Calculated properties

gaseous Co(NH2)(iPr-amd), name: amido(N,N'-diisopropylacetamidinato)cobalt | ωB97X-D3(BJ) | shortest Co-N distance (center to ligand) 1.830 Å | longest Co-N distance (center to ligand) 2.052 Å | smallest N-Co-N angle 66 degrees | largest N-Co-N angle 171 degrees